Within LDA (VWN), TaCo₃ (space group I4/mmm, #139) is found to have a magnetic moment of 0.51 μB/atom.
FeTaF₆ (space group Fm3̄m, #225) was studied in r2SCAN, where its magnetic moment equals 0.38 μB/atom.
zircon gadolinium vanadate was studied in PBEsol, where its magnetic moment equals 1.17 μB/atom.
Within r2SCAN, Ti₃MnAu₈ (space group Immm, #71) is found to have a magnetic moment of 0.47 μB/atom.
Within LDA, NiZrO3 (space group R-3) is found to have a magnetic moment of 0.40 μB/atom.
Within AM05, Ni₄MnCu₃ (space group Fmm2, #42) is found to have a magnetic moment of 0.63 μB/atom.
Within optB86b-vdW+SOC, La₂FeAlO₆ (space group I4/m, #87) (under biaxial strain of +3% in the (001) plane, other dimensions fixed) (remark: not the ground state) is found to have a magnetic moment of 0.50 μB/atom.
Ir₂Ni (space group P3̄m1, #164) was studied in HSE06, where its magnetic moment equals 0.35 μB/atom.
VCo₂Zn (space group Fm3̄m, #225) was studied in PBEsol, where its magnetic moment equals 0.25 μB/atom.
Within LDA+SOC, NaMnSe₂ (space group I4̄m2, #119) is found to have a magnetic moment of 1.00 μB/atom.
Heusler MnRu₂Sn was studied in HSE06 (remark: not the ground state), where its magnetic moment equals 0.85 μB/atom.
CdFeSn (space group P4/nmm, #129) was studied in HSE06, where its magnetic moment equals 0.00 μB/atom.